DFT results

Q: What does HSE06 on r2SCAN+rVV10 geometries give for a freestanding ZrO₂ membrane with (110) faces and 8 cation layers, derived from the tetragonal P42/nmc polymorph (indexed on a 3.6 × 3.6 × 5.2 Å cell, with 2 H2O taken up on each face per 26 Å² cell) (remark: the same calculation in r2SCAN+rVV10 missed its lab check)?
A: The surface energy (mean of both faces, relative to the crystal and free H2O at 0 K) is -0.12 J/m² and the energy change from the bare film (per H2O taken up, negative if favorable) is -1.494 eV.